First-principles data

formula, symmetry, theory, maximum ρλ over the transport axes [×10⁻¹⁶ Ω m²]
CaTa4S8, P6_3/mmc, r2SCAN meta-GGA, 540
Y3Ag3SnSe8, R-3m, r2SCAN+rVV10, 737